First-principles data

compound; system; theory; remark; log10 of the uptake rate on O-covered Mo over that on Si3N4 (250 °C)
Mo(110), with half a layer of O in threefold hollows (2×1) versus amorphous Si3N4 with 4.3 NH2 and 4.3 NH per nm²; initial uptake of MoF6 with no inhibitor, P_prec = 10 Pa; transition-state theory on optB88-vdW//r²SCAN+rVV10 (no better than guessing on published processes); "r2SCAN+rVV10 missed its lab check on sticking probabilities; first steps on ideal surfaces, not a film's selectivity; one patch of a glass that a learned potential made; the slab has a lower form; this approach missed its lab check on selectivity; uptake on O-covered Mo may be too high"; 0.5